First-principles data

compound  case  functional  remark  molecular adsorption energy (negative if bound) [eV]
bare Ru(0001)  (cyclopentadienyl)tris(dimethylamido)hafnium adsorbed on a full inhibitor layer of octylphosphonic acid (bound by OctPO3H2 → PC8H18O3* + ½ H2; 5.7 per nm²), 1.57 nm² cell  optB88-vdW//r²SCAN+rVV10  not checked against measurements  -0.69
pristine TiN(100)  MoO2Cl2 adsorbed on a full inhibitor layer of p-toluidine (bound by toluidine → C7H8N* + ½ H2; 5.6 per nm²), less one molecule per cell,, in-plane cell area 1.78 nm²  rev-vdW-DF2//r²SCAN+rVV10  not checked against measurements; it binds more strongly between the inhibitors  -0.48
amorphous HfO2 with 6.7 OH/nm²  (cyclopentadienyl)tris(dimethylamido)zirconium adsorbed on a full inhibitor layer of aniline (bound by aniline + OH* → C6H6N* + H2O; 4.2 per nm²), in-plane cell area 1.19 nm²  r²SCAN+rVV10  not checked against measurements; one patch of a glass that a learned potential made  -0.74
clean copper (111) surface  HfCl4 adsorbed on a full inhibitor layer of CF3C2H4SH (bound by CF3C2H4SH → C3H4SF3* + ½ H2; 6.1 per nm²), in-plane cell area 1.48 nm²  r²SCAN+rVV10  not checked against measurements  -0.34
SiOCH model surface of methylated a-SiO2 (2.8 Si-CH3/nm², 1.4 OH/nm²)  bis(cyclopentadienyl)nickel adsorbed on a full inhibitor layer of (dimethylamino)trimethylsilane (bound by SiMe3(NMe2) + H* → SiC3H9* + C2H7N; 0.7 per nm²), in-plane cell area 1.45 nm²  HSE06-D3(BJ)//r²SCAN+rVV10  not checked against measurements; one patch of a glass that a learned potential made; the slab may have a lower form  -0.66
clean tungsten (110) surface  Mo(C6H6)2 adsorbed on a full inhibitor layer of aniline (bound by aniline → C6H6N* + ½ H2; 2.7 per nm²), in-plane cell area 1.48 nm²  optB88-vdW//r²SCAN+rVV10  not checked against measurements; a structure isn't fully relaxed  -0.89